DFT results

Compound & Symmetry & Method & Computed band gap [eV] \\
\hline
Np1 O8 Po1 V2 & Imm2 & DFT-r2SCAN & 0.09 \\
I14 Mn1 W4 & Cm & r2SCAN+U+rVV10 & 2.26 \\
Ca3La2Ge3 & Cmcm & DFT-r2SCAN & 0.00 \\
Hf1 O6 Te1 Tl2 & Fm$\bar{3}$m & r2SCANh & 2.02 \\
RbCaCl3 & Pnma & DFT-HSE06 & 6.83 \\
Hg1 Sn1 Yb1 & P6$_{3}$mc & DFT-r2SCAN & 0.00 \\
Au1 Na2 Pt1 Rb1 & I4mm & DFT-HSE06 & 0.00 \\
Bi1 Th2 & P4/nmm & r2SCAN+rVV10 & 0.00 \\